Computed values

Ca(SCN)2 in C2/c by r²SCAN+rVV10 → calculated least direct gap 3.94 eV
SrS2 in I4/mcm by DFT-HSE06 → calculated least direct gap 3.04 eV